DFT-r2SCAN run on rhombohedral barium titanate, Ba-site Pt (remark: this charge state isn't settled) finished: nearest-neighbor Pt-O distance (charge state +1) = 1.95 Å, distance of the Pt atom from the lattice site, charge +1 = 1.36 Å, nearest-neighbor Pt-O distance (charge state 0) = 2.05 Å, distance of the Pt atom from the lattice site, charge 0 = 1.53 Å